Simulation summary

Q: What does PET-OMat-S (machine-learned potential) give for GaIr2Ti (No. 139) (uniaxial strain ε = -1% along [001])?
A: The elastic strain energy is 0.715 meV/atom and the σ (uniaxial, tension positive) is -1.526 GPa.

Task: estimate the PET-MAD-S 1.6 (machine-learned potential) result for Mg2Zn3SSe4 (R3m) (+1.5% biaxial strain in the (10-10) plane).
Answer: elastic strain energy 3.392 meV/atom and average in-plane normal stress (+ tensile, − compressive) 1.511 GPa

Q: What does PBEsol give for indium β-alumina (Al11InO17) (-1% equibiaxial strain in (10-10))?
A: The elastic strain energy is 2.132 meV/atom and the average in-plane normal stress (+ tensile, − compressive) is -3.216 GPa.

Task: estimate the PBEsol result for pyrite palladium diselenide (uniaxial strain ε = -1% along [010]).
Answer: elastic strain energy 0.199 meV/atom and σ (uniaxial, tension positive) -0.519 GPa

Task: estimate the MACE-MPA-0 (machine-learned potential) result for PtZn8 (No. 139) (+1% equibiaxial strain in (001)).
Answer: elastic strain energy 0.951 meV/atom and average in-plane normal stress (+ tensile, − compressive) 1.019 GPa

Q: What does rev-vdW-DF2 give for WMo3Se8 (P-6m2) (-2% biaxial strain in the (0001) plane)?
A: The elastic strain energy is 11.79 meV/atom and the average in-plane normal stress (+ tensile, − compressive) is -4.643 GPa.

Q: What does PBEsol give for mercuric selenide (No. 154) (uniaxial strain ε = +0.8% along [1-100])?
A: The elastic strain energy is 0.143 meV/atom and the σ (uniaxial, tension positive) is 0.238 GPa.

Q: What does r2SCAN give for In3Ru (No. 136) (uniaxial strain ε = +1% along [100])?
A: The elastic strain energy is 0.835 meV/atom and the σ (uniaxial, tension positive) is 1.203 GPa.

Task: estimate the SevenNet-0 (machine-learned potential) result for BiCa2O6Os (No. 148) (-1% equibiaxial strain in (0001)).
Answer: elastic strain energy 1.924 meV/atom and average in-plane normal stress (+ tensile, − compressive) -2.187 GPa

Task: estimate the vdW-DF2 result for Cd2SeTe (No. 156) (applied [0001]–[11-20] shear of +1.5%).
Answer: elastic strain energy 0.222 meV/atom and shear stress component 0.135 GPa

Q: What does r2SCAN+D3(BJ) give for AlGaPSb (No. 156) (applied [0001]–[11-20] shear of +3.38%)?
A: The elastic strain energy is 2.619 meV/atom and the shear stress component is 1.045 GPa.

Q: What does CHGNet 0.3.0 (machine-learned potential) give for CaAg2 (Imma) (+1% biaxial strain in the (001) plane)?
A: The elastic strain energy is 0.409 meV/atom and the average in-plane normal stress (+ tensile, − compressive) is 0.257 GPa.

Q: What does PET-OMAD-S (machine-learned potential) give for Ga2MgPt4Zr (No. 38) (+3% (001) biaxial strain, out-of-plane dimension fixed)?
A: The elastic strain energy is 29.84 meV/atom and the average in-plane normal stress (+ tensile, − compressive) is 9.153 GPa.

Q: What does rigid-ion Morse (force field) give for AlCr2O6Sc (No. 146) (under uniaxial strain of +1.6% in the [0001] direction, other dimensions fixed)?
A: The elastic strain energy is 2.914 meV/atom and the σ (uniaxial, tension positive) is 5.813 GPa.

Task: estimate the vdW-DF-C09 result for Hg5S3Se2 (No. 8) (uniaxial strain ε = +0.8% along [010]).
Answer: elastic strain energy 0.187 meV/atom and σ (uniaxial, tension positive) 0.247 GPa

Q: What does SevenNet-0 (machine-learned potential) give for tin carbide (No. 186) (under uniaxial strain of +1.6% in the [11-20] direction, other dimensions fixed)?
A: The elastic strain energy is 3.421 meV/atom and the σ (uniaxial, tension positive) is 4.128 GPa.

Q: What does r2SCAN give for Al12FeRu3 (No. 38) (-2.25% (001) biaxial strain, out-of-plane dimension fixed)?
A: The elastic strain energy is 16.10 meV/atom and the average in-plane normal stress (+ tensile, − compressive) is -7.040 GPa.

Q: What does CHGNet 0.3.0 (machine-learned potential) give for BCCu2In2Rh4 (No. 139) (applied [110]–[001] shear of +4.5%)?
A: The elastic strain energy is 1.104 meV/atom and the shear stress component is 0.597 GPa.

Q: What does MACE-MPA-0 (machine-learned potential) give for dimolybdenum nitride (No. 141) (applied [110]–[001] shear of +1.2%)?
A: The elastic strain energy is 0.273 meV/atom and the shear stress component is 0.602 GPa.

Q: What does EAM (force field) give for Co5Fe2Ni5 (No. 12) (+0.5% equibiaxial strain in (010))?
A: The elastic strain energy is 0.252 meV/atom and the average in-plane normal stress (+ tensile, − compressive) is 0.683 GPa.

Q: What does EAM (force field) give for Ni2PtTi (No. 123) (+3% (001) biaxial strain, out-of-plane dimension fixed) (remark: doubtful: it relaxed to a cell whose proportions differ from the given one's by over 8%)?
A: The elastic strain energy is 24.08 meV/atom and the average in-plane normal stress (+ tensile, − compressive) is 9.100 GPa.

Q: What does PBEsol give for AgGa4Ni (No. 123) (under uniaxial strain of -3% in the [001] direction, other dimensions fixed) (remark: doubtful)?
A: The elastic strain energy is 5.949 meV/atom.

Task: estimate the PET-OMat-S (machine-learned potential) result for BrF2Na (No. 166) (-1.2% equibiaxial strain in (0001)).
Answer: elastic strain energy 0.671 meV/atom and average in-plane normal stress (+ tensile, − compressive) -0.486 GPa

Q: What does rVV10 give for C8H10N2O6 (No. 1) (uniaxial strain ε = -1.2% along [100])?
A: The elastic strain energy is -0.053 meV/atom and the σ (uniaxial, tension positive) is -0.222 GPa.